Simulation summary

1. pristine p(2×2) Ge(100) with tilted dimers versus an amorphous SiO₂ surface with a coverage of 4.1 OH per nm², initial uptake of SiHCl3 with no inhibitor, P_prec = 10 Pa: transition-state theory on rev-vdW-DF2//r2SCAN+rVV10 (no better than guessing on published processes) (remark: this method missed its lab check on sticking probabilities; first steps on ideal surfaces, not a film's selectivity; one patch of a glass that a learned potential made; the limits are for a further step that takes 1 s or no time; the slab has a lower form; this approach missed its lab check on selectivity) lower limit of log10 of the uptake rate on bare Ge over that on SiO2 (400 °C) 1.3, lower limit of log10 of the uptake rate on bare Ge over that on SiO2 (500 °C) -0.2, lower limit of log10 of the uptake rate on bare Ge over that on SiO2 (600 °C) -1.3, upper limit of log10 of the uptake rate on bare Ge over that on SiO2 (400 °C) 3.1, upper limit of log10 of the uptake rate on bare Ge over that on SiO2 (500 °C) 2.9, upper limit of log10 of the uptake rate on bare Ge over that on SiO2 (600 °C) 2.8